Calculated properties

According to r2SCAN, the Co$_3$GaGe$_2$ (0001) surface (space group P6/mmm, No. 191) (slab: large) has an adsorption energy of COOH by r2SCAN of -1.16 eV, an adsorption energy of HCOO by r2SCAN of -1.42 eV and an adsorption energy of COOH less that of HCOO by r2SCAN of 0.26 eV.

At the r2SCAN level, the CsAg$_2$Se$_2$ (001) surface (space group I4/mmm, No. 139) (slab: large) shows an adsorption energy of COOH by r2SCAN of -1.08 eV.

According to r2SCAN, the Ni$_3$In$_3$Ga$_4$ (110) surface (space group Im-3m, No. 229) (slab: large) has an adsorption energy of COOH by r2SCAN of -1.18 eV, an adsorption energy of HCOO by r2SCAN of -1.85 eV and an adsorption energy of COOH less that of HCOO by r2SCAN of 0.67 eV.

At the r2SCAN level, the (111) surface of CuSe (space group F-43m) (slab: large) shows an adsorption energy of COOH by r2SCAN of -0.80 eV.